Calculated properties

Compound; Space group; Method; Result
Tl4TeS; C2/c; r2SCAN+rVV10; "mean Bader charge on thallium atoms 0.42 e; mean Bader charge on tellurium atoms -0.73 e; mean Bader charge on sulfur atoms -0.96 e"
Ca3TmSb3; Cc; r2SCAN+rVV10; "mean Bader charge on calcium atoms 1.38 e; mean Bader charge on thulium atoms 1.62 e; mean Bader charge on antimony atoms -1.92 e"
Y2ScIn3Te6; C2/m; r2SCAN+rVV10; "mean Bader charge on yttrium atoms 1.83 e; mean Bader charge on scandium atoms 1.68 e; mean Bader charge on indium atoms 0.57 e; mean Bader charge on tellurium atoms -1.17 e"
Ca2N2I; C2/c; DFT (r2SCAN); "mean Bader charge on calcium atoms 1.45 e; mean Bader charge on nitrogen atoms -1.03 e; mean Bader charge on iodine atoms -0.83 e"
K3Ra2UO6; C2/m; r2SCAN+U; "mean Bader charge on potassium atoms 0.82 e; mean Bader charge on radium atoms 1.56 e; mean Bader charge on uranium atoms 2.71 e; mean Bader charge on oxygen atoms -1.38 e"
Ba3Sb2(PO4)4; C2/c; DFT (r2SCAN); "mean Bader charge on barium atoms 1.71 e; mean Bader charge on antimony atoms 2.07 e; mean Bader charge on phosphorus atoms 3.85 e; mean Bader charge on oxygen atoms -1.54 e"
Sr2Mg3Si4; C2/m; DFT (r2SCAN); "mean Bader charge on strontium atoms 1.35 e; mean Bader charge on magnesium atoms 1.50 e; mean Bader charge on silicon atoms -1.80 e"
RbTlMn2Br8; P-3; r2SCAN+U+rVV10; "mean Bader charge on rubidium atoms 0.89 e; mean Bader charge on thallium atoms 1.15 e; mean Bader charge on manganese atoms 1.30 e; mean Bader charge on bromine atoms -0.58 e"
Ca2Pd2Sn; Fdd2; DFT (r2SCAN); "mean Bader charge on calcium atoms 1.39 e; mean Bader charge on palladium atoms -1.13 e; mean Bader charge on tin atoms -0.52 e"
LaPt4Zn; P-6m2; DFT (r2SCAN); "mean Bader charge on lanthanum atoms 1.76 e; mean Bader charge on platinum atoms -0.55 e; mean Bader charge on zinc atoms 0.45 e"
NiCuZn2; P4/mmm; DFT (r2SCAN); "mean Bader charge on nickel atoms -0.24 e; mean Bader charge on copper atoms -0.14 e; mean Bader charge on zinc atoms 0.19 e"
ZrCu; Pnma; DFT (r2SCAN); "mean Bader charge on zirconium atoms 1.26 e; mean Bader charge on copper atoms -1.26 e"